Computed values

## monoclinic ScInSi2O7 (C2), neutral O vacancy (VO) (site 1 of 4), cell size N_atoms = 33
r2SCAN meta-GGA results
largest displacement of a host atom: 0.606 Å